We ran DFT (LDA) on As4BIn3 (Pm) (+4.5% axial strain in the [010] direction) and found that its strain energy per atom is 10.74 meV per atom and its uniaxial stress (tension positive) is 3.139 GPa.
When LiNbS2 (P-6m2) (-1.5% (0001) biaxial strain, out-of-plane dimension fixed) is calculated with SevenNet-0 (machine-learned potential), the strain energy per atom is 3.054 meV per atom and the mean biaxial stress (tension positive) is -2.143 GPa.
We ran DFT (PBEsol) on ordered Na0.5Li2.5P (P3m1) (+2% (0001) biaxial strain, out-of-plane dimension fixed) and found that its strain energy per atom is 3.526 meV per atom and its mean biaxial stress (tension positive) is 1.933 GPa.
When HfTi2N3 (Immm) (-1.2% uniaxial strain along [100]) is calculated with PET-OMat-S (machine-learned potential), the strain energy per atom is 1.713 meV per atom and the uniaxial stress (tension positive) is -4.441 GPa.
When CdHgSSe (P3m1) (+0.8% axial strain in the [0001] direction) is calculated with MACE-MPA-0 (machine-learned potential), the strain energy per atom is 0.349 meV per atom and the uniaxial stress (tension positive) is 0.493 GPa.
When GaInO3 (R32) (-0.75% axial strain in the [0001] direction) is calculated with DFT (PBEsol), the strain energy per atom is 0.452 meV per atom and the uniaxial stress (tension positive) is -1.476 GPa.
We ran DFT (PBEsol) on ordered In0.5Ga0.5N (P3m1) (applied [0001]–[1-100] shear of +3.6%) and found that its strain energy per atom is 3.256 meV per atom and its shear component of the stress tensor is 2.158 GPa.
When ordered W0.5Mo0.5Te2 (Cm) (+2% (100) biaxial strain, out-of-plane dimension fixed) is calculated with rev-vdW-DF2, the strain energy per atom is 9.024 meV per atom and the mean biaxial stress (tension positive) is 2.886 GPa.